Calculated properties

HSE06 on r2SCAN geometries gives the γ-line for a rigid shift of 1/6[11-2] on the (111) plane of Cd1 S1 (F-43m) (glide-type plane, not shuffle) (remark: not checked against measurements) an unstable SFE with out-of-plane relaxation only of 591 mJ/m² and a γ-surface energy at the full slip vector, atoms relaxed only perpendicular to the slip plane of -9.4 mJ/m².
LDA on r2SCAN geometries gives the γ-line for a rigid shift of 1/2[1-11] on the (110) plane of Al1 Ni1 (Pm-3m) (ε⊥ = +3% (tension positive), energies as enthalpies at the resulting constant normal stress) (remark: not checked against measurements) an unstable SFE with out-of-plane relaxation only of 776 mJ/m² and a γ-surface energy at the full slip vector, atoms relaxed only perpendicular to the slip plane of 699 mJ/m².
r2SCAN predicts that slip by 1/2[1-11] on (110) in IrAl (Pm-3m) (under 2% compressive biaxial strain in the plane) (remark: not checked against measurements; the energy rises all the way to the end) has an unstable SFE with out-of-plane relaxation only of 1270 mJ/m² and a u_max/u_slip on the γ-line, with relaxation only perpendicular to the slip plane of 1.
r2SCAN predicts that slip by [0001] on (10-10) in CdSe (P63mc) (between atomic planes 2.51 Å apart) (remark: not checked against measurements; a relaxation didn't converge; the crystal came apart on this path, so it's no barrier to slip) has an unstable SFE with out-of-plane relaxation only of 1010 mJ/m², a u_max/u_slip on the γ-line, with relaxation only perpendicular to the slip plane of 0.5 and an ideal shear strength (atoms relaxed only normal to the slip plane) of 6.84 GPa.
LDA on r2SCAN geometries predicts that slip by 1/2[1-10] on (111) in ZnSe (F-43m) (in the shuffle set, under 3% compressive strain along the plane's normal, counting the work against that constant stress) (remark: not checked against measurements) has an unstable SFE with out-of-plane relaxation only of 852 mJ/m².
PBEsol on r2SCAN geometries predicts that the γ-line for a rigid shift of 1/6[11-2] on the (111) plane of Al1 Ti1 (P4/mmm) (biaxially compressed by 2% in the plane) (remark: not checked against measurements) has an unstable SFE with out-of-plane relaxation only of 311 mJ/m² and a γ-surface energy at the full slip vector, atoms relaxed only perpendicular to the slip plane of 190 mJ/m².
PBEsol on r2SCAN geometries gives slip by 1/2[1-10] on (111) in TiN (Fm-3m) (remark: not checked against measurements) an unstable stacking fault energy γ_usf with in-plane relaxation also allowed of 1669 mJ/m².
PBEsol on r2SCAN geometries gives the γ-line for a rigid shift of 1/2[1-11] on the (110) plane of Al1 Co1 (Pm-3m) (3% compressive strain normal to the plane, including the work done against the constant normal stress) (remark: not checked against measurements) an unstable stacking fault energy γ_usf with in-plane relaxation also allowed of 1541 mJ/m².
PBEsol on r2SCAN geometries predicts that slip by 1/3[2-1-10] on (0001) in Mg (P63/mmc) (remark: not checked against measurements) has an unstable SFE with out-of-plane relaxation only of 278 mJ/m².
r2SCAN gives slip by 1/6[11-2] on (111) in CdTe (F-43m) (in the glide set, under 2% tensile biaxial strain in the plane) (remark: not checked against measurements) an unstable SFE with out-of-plane relaxation only of 460 mJ/m², a u_max/u_slip on the γ-line, with relaxation only perpendicular to the slip plane of 0.5, an ideal shear strength (atoms relaxed only normal to the slip plane) of 5.63 GPa and a γ-surface energy at the full slip vector, atoms relaxed only perpendicular to the slip plane of 12.6 mJ/m².
PBEsol on r2SCAN geometries gives the γ-line for a rigid shift of 1/3[1-100] on the (0001) plane of C1 Si1 (P63mc) (glide-type plane, not shuffle) (remark: not checked against measurements) an unstable SFE with out-of-plane relaxation only of 2990 mJ/m² and a γ-surface energy at the full slip vector, atoms relaxed only perpendicular to the slip plane of -37.0 mJ/m².
r2SCAN predicts that the γ-line for a rigid shift of 1/2[1-10] on the (111) plane of In1 Sb1 (F-43m) (shuffle set, 2% biaxial compressive strain in the slip plane) (remark: not checked against measurements) has an unstable stacking fault energy γ_usf with in-plane relaxation also allowed of 627 mJ/m² and a u_max/u_slip on the γ-line, relaxed both normal to the plane and sideways of 0.5.
r2SCAN gives slip by 1/2[1-10] on (111) in BN (F-43m) (in the shuffle set, under 2% compressive biaxial strain in the plane) (remark: not checked against measurements) an unstable stacking fault energy γ_usf with in-plane relaxation also allowed of 7009 mJ/m² and a u_max/u_slip on the γ-line, relaxed both normal to the plane and sideways of 0.5.
LDA on r2SCAN geometries predicts that the γ-line for a rigid shift of 1/2[1-10] on the (111) plane of Ru (Fm-3m) (remark: not checked against measurements) has an unstable SFE with out-of-plane relaxation only of 1321 mJ/m².
HSE06 on r2SCAN geometries predicts that the γ-line for a rigid shift of 1/2[1-10] on the (111) plane of Al1 As1 (F-43m) (shuffle-type slip, 10×10²⁰ e⁻/cm³ of free carriers) (remark: not checked against measurements) has an unstable SFE with out-of-plane relaxation only of 1039 mJ/m².
r2SCAN gives slip by 1/2[1-10] on (111) in Cu3Au (Pm-3m) (between atomic planes 2.19 Å apart, under 2% compressive biaxial strain in the plane) (remark: not checked against measurements) an unstable SFE with out-of-plane relaxation only of 466 mJ/m², a u_max/u_slip on the γ-line, with relaxation only perpendicular to the slip plane of 0.53, an ideal shear strength (atoms relaxed only normal to the slip plane) of 5.39 GPa and a γ-surface energy at the full slip vector, atoms relaxed only perpendicular to the slip plane of 126 mJ/m².